First-principles data

We ran r2SCAN+rVV10 on BiCo2F9 [P321, No. 150] (remark: not the ground state; doubtful: the cell's symmetry or starting geometry may have kept it from a lower structure) and found that its density of states within about 0.4 eV of the Fermi level is 0.392 states/eV per atom and its spin polarisation near the Fermi level is -93.48 %.